Simulation summary

Within GAM, Ag2Ga2Zn3 (C2/m) (remark: doubtful: it includes the strain energy of another functional's geometry) is found to have a ΔH_f of 0.0 eV/atom. Within PET-MAD-S 1.6 (machine-learned potential), BiBr5ClInRb2 (P1) is found to have a ΔH_f of -1.5 eV/atom. Within r2SCAN, Au3Sn3Zn (R-3) is found to have a ΔH_f of 0.0 eV/atom. Within mBEEF, IrSnSrZn (R3m) (remark: doubtful: it includes the strain energy of another functional's geometry) is found to have a ΔH_f of -0.4 eV/atom. Within LDA, Ba3SrO4 (Cmmm) is found to have a ΔH_f of -2.9 eV/atom. ordered Mg0.5Zn0.5Te (Pm) was studied in PET-OMat-S+D3(BJ) (machine-learned potential), where its ΔH_f equals -0.6 eV/atom. Within HSE06, Mg3Be3NiO8 (C2/m) is found to have a ΔH_f of -2.1 eV/atom. Within rMS-RPBEl, Mo2S3Se3Ti (Cm) (remark: doubtful: it includes the strain energy of another functional's geometry) is found to have a ΔH_f of -0.7 eV/atom. Within PBEsol, Co6FeGa3 (P21/m) is found to have a ΔH_f of -0.2 eV/atom. Within r2SCAN+rVV10, La2Ni2Ga (P4/mbm) is found to have a ΔH_f of -0.4 eV/atom. ordered Mn2Ga0.5Al2.5 (C2/m) was studied in BLYP (remark: doubtful: it includes the strain energy of another functional's geometry), where its ΔH_f equals -0.2 eV/atom. Within LDA, Cs4IrS4 (C2/m) (remark: not the ground state; doubtful: it includes the strain energy of another functional's geometry) is found to have a ΔH_f of -1.0 eV/atom. Within HSE06, ordered Cu2CdSiTe2.5S1.5 (P1) is found to have a ΔH_f of -0.4 eV/atom. Within rVV10, Mo3S6Te2Zr (Imm2) is found to have a ΔH_f of -0.9 eV/atom. AgCu9 (P4/mmm) was studied in PET-OMAD-S (machine-learned potential), where its ΔH_f equals 0.0 eV/atom. ordered Hf3.5Zr0.5V3Fe3W2 (R3m) was studied in MACE-MPA-0 (machine-learned potential), where its ΔH_f equals -0.1 eV/atom. Cu2MoTi5 (I4/mmm) was studied in r2SCAN+SOC (remark: doubtful: it includes the strain energy of another functional's geometry), where its ΔH_f equals -0.1 eV/atom. Within r2SCAN, Li2Mn2Se6Ti (P-31m) is found to have a ΔH_f of -1.1 eV/atom. Ag2Au6Ga2Sb (Cm) was studied in LDA, where its ΔH_f equals -0.1 eV/atom. Within r2SCAN, Zr3Co4Ge4 (Immm) is found to have a ΔH_f of -0.6 eV/atom. Within r2SCAN, AcCl4K (P4/mmm) is found to have a ΔH_f of -2.7 eV/atom. Within SevenNet-0 (machine-learned potential), Al4Ge2NiY (R-3m) is found to have a ΔH_f of -0.5 eV/atom. Within r2SCAN+rVV10, Mo4TaTiW2 (R-3m) is found to have a ΔH_f of -0.1 eV/atom. Within BEEF-vdW, Cu3Pt5 (R-3m) is found to have a ΔH_f of -0.1 eV/atom. Sc4ZrAg5 (P4/mmm) was studied in r2SCAN+SOC (remark: doubtful: it includes the strain energy of another functional's geometry), where its ΔH_f equals -0.2 eV/atom. As2Ba5 (C2/c) was studied in HSE06, where its ΔH_f equals -0.8 eV/atom. ordered InTe0.125S0.25Se0.625 (Pm) was studied in LDA (remark: doubtful: it includes the strain energy of another functional's geometry), where its ΔH_f equals -0.5 eV/atom. CoCuFeSn2 (Pmma) was studied in vdW-DF2, where its ΔH_f equals 0.2 eV/atom. Ga2In3Lu3Ni (P-62m) was studied in PBEsol, where its ΔH_f equals -0.6 eV/atom. Within r2SCAN, Al2AuGaY3Zn2 (Amm2) is found to have a ΔH_f of -0.7 eV/atom. Cu2Mg2Sn2Sr (R-3m) was studied in r2SCAN, where its ΔH_f equals -0.3 eV/atom. Pt8Al (I4/mmm) was studied in r2SCAN, where its ΔH_f equals -0.3 eV/atom.